Computed values

## gaseous Ti(NH2)3(NMe2), name: triamido(dimethylamido)titanium
binary-encounter-Bethe (BEB) theory on G0W0 levels//ωB97X-D3(BJ) results
remark: not checked against measurements
total electron-impact ionization cross section at 10 eV: 0.597 Å²
total electron-impact ionization cross section at 12 eV: 1.81 Å²
total electron-impact ionization cross section at 15 eV: 4.25 Å²
total electron-impact ionization cross section at 20 eV: 9.05 Å²
total electron-impact ionization cross section at 30 eV: 15.6 Å²
total electron-impact ionization cross section at 50 eV: 21.0 Å²